Calculations on HgCdZnMgSe₄ in Pm with PBE yield a computed band gap Eg of 0.5 eV. With PET-OMat-S (machine-learned potential), we obtain for substitutional mercury on the aluminum site (next to 6 Al and 6 Ti) in AlNbTiC in P-6m2 (1 in 8) a substitution energy E_sub of 0.6 eV. Calculations on the (001) surface of CrSi in P213 (6.8 Å film) with WC (remark: doubtful) yield a density of states within about 0.2 eV of the Fermi energy of 0.878 states/eV per atom. Calculations on Mg3ZnSnSiO8 in R3m with PBEsol (remark: doubtful: two programs disagree under PBEsol) yield a reciprocal of the direction-averaged inverse hole effective mass of 1.932 m_0. With PBEsol, we obtain for a (100)-oriented Al₂NiCo surface in P2₁ (13.7 Å film) a density of states within about 0.2 eV of the Fermi energy of 0.651 states/eV per atom. Calculations on Pt substituting for Co in Fe2CoNi in Pmmm (12.5% Pt) with PBE yield a density of states within about 0.4 eV of the Fermi energy of 1.026 states/eV per atom, a spin polarization P close to the Fermi level of -49.37 %, a total spin moment ms of the cell of 58.01 Bohr magnetons and a largest local magnetic moment (spin contribution) of 2.639 Bohr magnetons. With LDA, we obtain for the (100) surface of Ta5VC6 in C2/m (13.2 Å film) an E_surf of 1.7 J m-2. As measured, Cu (Fm-3m) has a mean surface energy of 1.72 J/m² (solid at melting point). Calculations on the (001) surface of Cu in Fm-3m (5.3 Å film) with PET-OMat-S (machine-learned potential) yield an E_surf of 1.6 J m-2. With PBE, we obtain for Cu₄CaBaO₄ in I-4m2 (remark: doubtful) a reciprocal of the direction-averaged inverse hole effective mass of 4.318 m_0. With LDA, we obtain for a sheet of ordered In₀.₅Ga₀.₅Se in R3m (1 layer) a formation enthalpy of -0.5 eV/atom. Calculations on a (110)-oriented pyrite IrO₂ surface (5.2 Å film) with PBE (remark: doubtful: the cells may differ in a second way, such as a distortion that only some of them made, so their differences needn't come from the stated change) yield an electron work function of 5.4 eV. Calculations on a (100)-oriented tetragonal perovskite HfSrO₃ surface (8.6 Å film) with PBEsol yield an electron affinity of 2.3 eV. With PBE, we obtain for a (010)-oriented ordered Hf₀.₅Ti₀.₅Si₂ surface in Amm2 (5.4 Å film) an E_surf of 2.0 J m-2. Experimentally, BiIn2 (P63/mmc) has a = 5.496, c = 6.579 Å (C7). With PBEsol, we obtain for BiIn₂ in P6₃/mmc a lattice parameter a of 5.404 Å, a c-axis lattice parameter of 6.607 Å, a crystal density of 8.719 g/cc, a mean nearest-neighbor separation of 3.181 Å and a minimum distance between any two atoms of 3.120 Å. Calculations on a (100)-oriented ScCsF₄ surface in I-4m2 (4.1 Å film) with optB88-vdW yield an electron affinity of 2.0 eV. Calculations on Se substituting for S in S in P3121 (1 in 27) with PBE yield a lattice parameter a of 5.144 Å, a c-axis lattice parameter of 4.428 Å, a mean distance between the dopant and its 2 nearest neighbours of 2.231 Å and a change in average atomic volume of -0.048 %. Calculations on a (110)-oriented Cu₄OSe surface in P-43m (9.9 Å film) with r2SCAN+rVV10 yield an electron affinity of 5.1 eV. With PW91, we obtain for Ga₂NP in P3m1 a density of states within about 0.4 eV of the Fermi energy of 0.072 states/eV per atom. With SevenNet-0+D3(BJ) (machine-learned potential), we obtain for Ga₃Ca₂SrGe₃H₃ in R3 a Hill-averaged shear modulus GH of 17.07 GPa, a Young's modulus (Voigt–Reuss–Hill average) of 46.12 GPa, a Γ-point frequency of the computational cell's topmost phonon branch of 804.9 1/cm, a mixing energy relative to CaGaGeH and SrGaGeH in the P3m1 structure of 1.139 meV per atom, a Poisson's ratio νH in the Hill approximation of 0.351 and a polycrystalline longitudinal sound velocity of 3.967 km/s. Calculations on a neutral Si vacancy in Mg2SnSiN4 in I-4 (32-atom cell) with PBE yield a computed widest gap in the density of states around EF of 0.598 eV and a computed gap between the highest occupied and lowest unoccupied levels of 0.000 eV. With r²SCAN, we obtain for Mo2WO9 in P-3m1 a formation enthalpy of -2.1 eV/atom. With PBEsol, we obtain for WP2 in Cmc21 a density of states within about 0.2 eV of the Fermi energy of 0.180 states/eV per atom. With r²SCAN, we obtain for Zn₂HgCdS₄ in P3m1 a reciprocal of the direction-averaged inverse hole effective mass of 0.438 m_0. Calculations on ordered Ga₀.₂₅Al₀.₇₅N in Cm with PBEsol yield a lattice parameter a of 11.46 Å, a length of lattice vector b of 3.131 Å, a c-axis lattice parameter of 5.420 Å, a crystal density of 4.007 g/cc, a mean nearest-neighbor separation of 1.898 Å and a β angle of the conventional unit cell of 118.2 deg.